DFT results

When Fe substituting for Zr in m-zirconium(IV) oxide (charge -1, spin 5/2, about C1 symmetry, nucleus: O with 3 Zr at 2.13 to 2.24 Å and 1 Fe at 2.17 Å, 2.17 Å from the atom with the most spin) is calculated with r²SCAN on HSE06 geometries (remark: in a test radical the isotropic part was over 25% off the all-electron value), the ¹⁷O isotropic hyperfine coupling constant is -9.39 MHz and the anisotropic ¹⁷O hyperfine coupling constant b (A∥ = a + 2b) is -2.73 MHz.
When the As–B complex (As<sub>Si</sub>–B<sub>Si</sub>) in quartz (silicon(IV) oxide) (No. 154) (charge +1, spin 1/2, about C1 symmetry, nucleus: O with 2 Si at 1.61 to 1.63 Å, 2.63 Å from the atom with the most spin) is calculated with HSE06 hybrid DFT (remark: HSE06, which gave the structure, may spread the hole too far), the ¹⁷O isotropic hyperfine coupling constant is -9.21 MHz, the anisotropic ¹⁷O hyperfine coupling constant b (A∥ = a + 2b) is -6.02 MHz, the ¹⁷O quadrupolar coupling constant C<sub>Q</sub> is -5.60 MHz, the quadrupole asymmetry parameter is 0.16, the atomic spin population (Voronoi partitioning) is 0.032 electrons and the s-orbital spin population in the atom's PAW sphere is 0.001 electrons.
When a vacant Ga site in β-gallium sesquioxide (No. 12) (charge +2, spin 3/2, on the Ga site with 4 O at a mean 1.84 Å, about C1 symmetry, nucleus: O with 1 O at 1.31 Å and 2 Ga at 2.01 to 2.22 Å, 5.48 Å from the atom with the most spin) is calculated with r²SCAN on HSE06 geometries (remark: a lower, rearranged state exists; the state is in doubt; the ground state is unsure; in a test radical the isotropic part was over 25% off the all-electron value), the ¹⁷O isotropic hyperfine coupling constant is -17.6 MHz and the anisotropic ¹⁷O hyperfine coupling constant b (A∥ = a + 2b) is -20.9 MHz.
When the F–vacancy complex (F<sub>O</sub>–Va<sub>Al</sub>) in corundum (aluminum(III) oxide) (charge 0, spin 1, about C1 symmetry, nucleus: O with 3 Al at 1.87 to 1.94 Å, with the most spin, mean of 2 alike) is calculated with HSE06 hybrid DFT, the ¹⁷O isotropic hyperfine coupling constant is -24.6 MHz, the anisotropic ¹⁷O hyperfine coupling constant b (A∥ = a + 2b) is -61.2 MHz, the ¹⁷O quadrupolar coupling constant C<sub>Q</sub> is -13.2 MHz, the quadrupole asymmetry parameter is 0.22, the atomic spin population (Voronoi partitioning) is 0.788 electrons and the s-orbital spin population in the atom's PAW sphere is 0.012 electrons.